LiMgAsO4 in Cmcm by DFT-r2SCAN → effective mass of electrons along the crystallographic a axis 0.43 m_0, electron effective mass along [010] 0.50 m_0, effective electron mass in the c direction 0.53 m_0
Cs6ZnCl8 in R-3 by r²SCAN+rVV10 → conduction-band effective mass parallel to the ab plane 0.59 m_0, effective electron mass in the c direction 0.55 m_0
K5Pb2F13 in C2/m by DFT-r2SCAN → electron effective mass at 15° from c* 1.0 m_0, electron effective mass along [010] 1.2 m_0, electron effective mass along a direction 15° from [100] 1.4 m_0
BrF6HgP in P1 by r²SCAN+rVV10 → effective mass of electrons along the crystallographic a axis 0.20 m_0, electron m* at 7° relative to the c axis 1.2 m_0, electron effective mass m* along a direction tilted 7° from the reciprocal axis b* 1.5 m_0